DFT results

Ta₃NbN₄O₄ (space group Cm) was studied in MACE-MPA-0 (machine-learned potential), where its B_0 equals 199 GPa.

KLiSnN2 (space group P-4m2) was studied in DFT-PBEsol, where its B_0 equals 58 GPa.

Ti₃CrN₄ (space group Pm-3m) was studied in MACE-MPA-0 (machine-learned potential), where its B_0 equals 226 GPa.

Y₂Sc₂Si₃ (space group P-6m2) was studied in DFT-r2SCAN, where its B_0 equals 65 GPa.

Within PET-OMAD-S (machine-learned potential), SnSiGe₂ (space group Cm) is found to have a B_0 of 56 GPa.

In₆As₅Sb (space group P3m1) was studied in PET-OMat-S (machine-learned potential), where its B_0 equals 45 GPa.

LiAgCO₃ (space group P2₁) was studied in SevenNet-0 (machine-learned potential), where its B_0 equals 31 GPa.

Within EAM (force field), AgCuAl2 (space group P-6m2) (remark: doubtful: it relaxed to a cell whose proportions differ from the given one's by over 8%) is found to have a B_0 of 103 GPa.

Within PET-OMAD-S (machine-learned potential), Ga₃Al₂As₄Sb (space group R3m) is found to have a B_0 of 60 GPa.

Zr3MoC4 (space group C2/m) was studied in PET-OMat-S (machine-learned potential), where its B_0 equals 241 GPa.

Within SevenNet-l3i5 (machine-learned potential), Ni2GeSi (space group Pmc21) is found to have a B_0 of 164 GPa.

Within PET-MAD-S 1.6 (machine-learned potential), NaAgSc₂Te₃Se (space group P4/mmm) is found to have a B_0 of 62 GPa.

Within PET-OMat-S (machine-learned potential), In₂GaAl₃P₆ (space group Cm) is found to have a B_0 of 72 GPa.

TiPN₃ (space group Amm2) was studied in DFT-r2SCAN, where its B_0 equals 190 GPa.

Within DFT-PBEsol, Si₃GeN₄O₂ (space group P1) is found to have a B_0 of 112 GPa.

BaSrPb₆ (space group Fm-3m) was studied in PBE+D3(BJ), where its B_0 equals 37 GPa.